Simulation summary

surface reaction MoOCl₃_ads → MoOCl₂_ads + Cl_ads on Mo(110) with 14.3 × 10¹⁴ cm⁻² of preadsorbed Al, 1.12 nm² surface supercell / r²SCAN+rVV10//rev-vdW-DF2 (remark: the same calculation in rev-vdW-DF2 missed its lab check on clean surfaces' barriers) / transition-state energy relative to the gas-phase reactant: -3.85 eV / ΔΔE_TS (covered − clean, each vs. gas phase): 1.73 eV
the reaction (CH3)2NNH2* → N(CH3)2* + NH2* on Rh(111) precovered with 9.9 F per nm², 1.01 nm² cell / RPBE//rev-vdW-DF2 (remark: the barrier may be too high, as the path starts above the reactants' lowest state; any barrier to entering the layer is left out) / transition-state energy relative to the gas-phase reactant: -0.12 eV